Simulation summary

| Compound | Case | Theory | Remark | Iodine-aluminum distance in the transition-state geometry, for the bond that forms [Å] | Hydrogen-fluorine distance in the transition-state geometry, for the bond that forms [Å] | H-I separation at the saddle point (bond broken in the reaction) [Å] | F-Al distance at the transition state, a bond that the reaction breaks, shorter of two [Å] | r‡(F-Al), longer of two cleaved bonds [Å] | Lower bound on the imaginary frequency of the first-order saddle point [cm^-1] |
|---|---|---|---|---|---|---|---|---|---|
| amorphous AlOF | ligand transfer F* + HI → I* + HF, which hands I to a top Al atom (originally bonded to 4 F and 2 O), 1.39 nm² cell | r2SCAN+rVV10 | one site of one small amorphous model; the starting site has a lower form | 2.88 | 1.02 | 2.06 | 2.00 | 3.58 | 22 |